formula & case & method & remark & result \\
\hline
oxygen vacancy in amorphous gallium–zinc oxide (Ga:Zn atomic ratio 5:1) & site-averaged value & DFT-HSE06 & a learned potential made the glass; not checked against measurements; only 4 of 32 sites gave a value; in r2SCAN it would probably ionise first at some sites & lowest single-hop barrier (charge 0, the O about it rearrange, while its electrons stay on the same two metals) 1.25 eV \\
oxygen vacancy in amorphous gallium–zinc oxide (Ga:Zn atomic ratio 1:5) & mean over 3 sampled sites, local environment of O: 2 Ga + 1 Zn & DFT-HSE06 & a learned potential made the glass; not checked against measurements & lowest single-hop vacancy migration barrier, charge +2 0.93 eV \\
O vacancy filled by one H in amorphous In-Ga-Zn oxide, In:Ga:Zn atomic ratio 1:2:1 & mean over 4 sites with 1 In + 1 Ga + 1 Zn around the site & DFT-HSE06 & a learned potential made the glass; not checked against measurements; in r2SCAN it would probably ionise first at some sites & lowest activation energy for one-step transfer of H from metal to oxygen forming OH, charge +1 1.41 eV \\
interstitial H in amorphous InGaZnO4 (cooled at 3 K/ps) & mean over sites & DD-PBE0 & a learned potential made the glass; not checked against measurements; in r2SCAN it would probably ionise first at some sites & smallest activation energy for an elementary H jump between metal cations, charge state -1 0.70 eV \\